We ran PBEsol on Sr4CaCu in P4/mmm and found that its G_VRH is 9.28 GPa, its VRH Young's modulus is 23.61 GPa, its elastic stiffness constant C11 is 39.81 GPa, its elastic stiffness constant C12 is 0.87 GPa, its elastic stiffness constant C13 is 12.18 GPa and its elastic stiffness constant C33 is 25.40 GPa.

We ran PET-OMat-S (machine-learned potential) on Ba2Ir3Pt in Cm, No. 8 and found that its G_VRH is 38.92 GPa, its VRH Young's modulus is 104.1 GPa, its ω_max(Γ) of the simulation cell is 146.4 1/cm, its energy relative to the R-3m ordering is -5.861 meV/atom, its Poisson's ratio (Voigt–Reuss–Hill average) is 0.338 and its longitudinal wave speed c_L in a polycrystal is 3.413 km s⁻¹.

When Zr2Pt3Pd3 in Pmmm, No. 47 is calculated with SevenNet-l3i5 (machine-learned potential), the G_VRH is 58.98 GPa, the VRH Young's modulus is 160.4 GPa, the Poisson's ratio (Voigt–Reuss–Hill average) is 0.360, the longitudinal wave speed c_L in a polycrystal is 4.449 km s⁻¹, the transverse acoustic velocity v_T in polycrystalline form is 2.080 km s⁻¹ and the Debye temperature from elastic constants is 273.6 K.

We ran PET-OMat-S (machine-learned potential) on Zr8V3CrIr4 in Pm-3m, No. 221 and found that its G_VRH is 55.64 GPa, its VRH Young's modulus is 150.6 GPa, its elastic stiffness constant C11 is 249.4 GPa, its elastic stiffness constant C12 is 132.3 GPa, its elastic stiffness constant C44 is 53.78 GPa and its Poisson's ratio (Voigt–Reuss–Hill average) is 0.353.